Q: What does PET-MAD-S 1.6 (machine-learned potential) give for cubic MgNSr<sub>3</sub> (Pm-3m, #221)?
A: The polycrystalline longitudinal sound velocity is 4.476 km s⁻¹, the transverse elastic wave velocity in the polycrystal is 2.626 km s⁻¹ and the θ<sub>D</sub> from the mean sound velocity is 277.7 K.

Q: What does HSE06 give for monoclinic Ag<sub>2</sub>GeHgS<sub>2</sub>Te<sub>2</sub> (C2, #5)?
A: The volume per atom is 27.4 Å³ per atom.

Task: estimate the r2SCAN result for Ti6GaO (R-3).
Answer: volumetric mass density 5.150 g cm⁻³, mean nearest-neighbor separation 2.169 Å, a-axis length 7.773 Å, unit-cell parameter c 6.894 Å and mean distance between the oxygen site and the 6 closest atoms 2.080 Å

Q: What does rVV10 give for rhombohedral Ca<sub>3</sub>S<sub>4</sub>Sb<sub>2</sub>Te<sub>2</sub> (R-3m, #166) (-1.5% biaxial strain in the (0001) plane)?
A: The volume per atom is 26.5 Å³ per atom.

Q: What does PBEsol give for rhombohedral CrF<sub>6</sub>Pb (R-3, #148)?
A: The lowest zone-center optical phonon frequency (negative if imaginary) is 86.70 cm⁻¹.

Task: estimate the PET-OMat-S (machine-learned potential) result for cubic MoNbV<sub>4</sub> (F-43m, #216).
Answer: bulk modulus K 194 GPa

Q: What does r2SCAN give for monoclinic Cl<sub>4</sub>CsNa<sub>2</sub>Tl (P2/m, #10) (remark: without LO-TO splitting)?
A: The highest Γ-point phonon frequency is 176 cm⁻¹.

Task: estimate the r²SCAN+rVV10+SOC result for tetragonal AgCuPbSe<sub>4</sub>Zn (I-4, #82).
Answer: average DOS within approximately ±0.2 eV of the Fermi level 0.234 states/eV per atom

Q: What does PET-OMAD-S (machine-learned potential) give for orthorhombic Pb<sub>3</sub>S<sub>2</sub>Se (Cmcm, #63) (remark: without LO-TO splitting)?
A: The highest Γ-point phonon frequency is 184 cm⁻¹.

Q: What does PBEsol give for monoclinic BaRb<sub>2</sub>Se<sub>4</sub>Th (P2/m, #10)?
A: The average electron effective mass is 0.68 m_e.

Q: What does r2SCAN give for orthorhombic Al<sub>9</sub>Nb<sub>2</sub>Ti (Fmmm, #69)?
A: The volume per atom is 15.7 Å³ per atom.

Task: estimate the SOGGA11 result for monoclinic Ca<sub>6</sub>SSe<sub>4</sub>Te (C2/m, #12) (remark: doubtful).
Answer: average electron effective mass 0.37 m_e

Task: estimate the HSE06 result for rhombohedral As<sub>4</sub>Ga<sub>4</sub>HgS (R3m, #160).
Answer: volume per atom 23.5 Å³ per atom

Q: What does PBEsol give for PtAgCu2 (Cmmm) (remark: without LO-TO splitting)?
A: The highest Γ-point phonon frequency is 241 cm⁻¹.

Task: estimate the SevenNet-0 (machine-learned potential) result for monoclinic AgInO<sub>8</sub>Te<sub>2</sub> (C2/m, #12).
Answer: modulus of rigidity (Hill average) 12.85 GPa, polycrystalline Young's modulus (Hill) 32.72 GPa, Poisson's ratio from the Hill-averaged bulk and shear moduli 0.273, polycrystalline longitudinal sound velocity 2.899 km s⁻¹, transverse elastic wave velocity in the polycrystal 1.619 km s⁻¹ and θ<sub>D</sub> from the mean sound velocity 208.3 K

Q: What does PBEsol give for trigonal Ca<sub>2</sub>F<sub>6</sub>Mg (P-31m, #162)?
A: The average electron effective mass is 0.56 m_e.